DFT results

HfZrGe$_2$O$_8$ (Amm2, orthorhombic), using the HfZrTi$_2$O$_8$ cell parameters; DFT-LDA; hole mass (harmonic mean over directions) 2.073 m_e